1. Ta (space group Im-3m), (001) surface, 8.2 Å film: PET-OMAD-S (machine-learned potential) E_surf 2.75 J/m^2 [experiment: Ta (Im-3m): mean surface energy = 2.5 J/m² (at the melting point)]
2. Fe4 Mn1 Ni2 Pt1 (space group Cm, no. 8), (010) surface, film 4.1 angstroms in thickness: DFT-LDA (remark: doubtful: it includes the strain energy of another functional's geometry) E_surf 2.98 J/m^2
3. CsCl-type VRu, (110) surface, film 4.2 angstroms in thickness: DFT (PBEsol) E_surf 2.57 J/m^2
4. ScGaN2 (space group C2/m), (010) surface, 4.6 Å film: r2SCAN meta-GGA (remark: doubtful: the cell's symmetry or starting geometry may have kept it from a lower structure) E_surf 2.75 J/m^2
5. Ge2 La1 Ni1 Zn1 (space group I-4m2, no. 119), (100) surface, film 8.3 angstroms in thickness: r2SCAN meta-GGA E_surf 1.30 J/m^2
6. NaBaAgSnSe4 (space group I-4), (100) surface, 14.8 Å film: N12-SX (remark: doubtful: it includes the strain energy of another functional's geometry) E_surf 0.21 J/m^2
7. Al4 Co1 Cu2 (space group C2/m, no. 12), (110) surface, film 7.9 angstroms in thickness: DFT-LDA (remark: doubtful: it includes the strain energy of another functional's geometry) E_surf 1.37 J/m^2
8. CmCl3 (space group P63/m, no. 176), (10-10) surface, film 6.4 angstroms in thickness: BEEF-vdW (remark: doubtful: it includes the strain energy of another functional's geometry) E_surf 0.13 J/m^2
9. ZrTiAs2 (space group P-3m1), (11-20) surface, 3.7 Å film: r2SCAN meta-GGA (remark: doubtful) E_surf 1.05 J/m^2
10. La2 Ru1 Zn4 (space group P4/nmm, no. 129), (100) surface, film 10.6 angstroms in thickness: DFT (PBEsol) E_surf 1.14 J/m^2
11. Pd3 V2 (space group Cmcm, no. 63), (110) surface, film 8.9 angstroms in thickness: DFT (PBEsol) (remark: doubtful: a missing or small moment may come from starting with too little spin, or none) E_surf 2.50 J/m^2
12. Al1 Co1 Nb1 Ni1 (space group F-43m, no. 216), (110) surface, film 6.3 angstroms in thickness: r2SCAN meta-GGA E_surf 2.22 J/m^2
13. FeAs4 (space group C2/m), (001) surface, 13.9 Å film: HSE06 hybrid DFT (remark: doubtful: it includes the strain energy of another functional's geometry) E_surf 1.65 J/m^2
14. Pt2Au (space group I4/mmm), (100) surface, 7.0 Å film: EAM (force field) E_surf 1.19 J/m^2
15. cobalt monosilicide (CoSi) (space group P21/c, no. 14), (010) surface, film 8.7 angstroms in thickness: MACE-MPA-0 (machine-learned potential) E_surf 1.89 J/m^2
16. Ce1 In1 Pt1 (space group P-62m, no. 189), (10-10) surface, film 6.5 angstroms in thickness: r2SCAN meta-GGA (remark: doubtful: it includes the strain energy of another functional's geometry) E_surf 1.37 J/m^2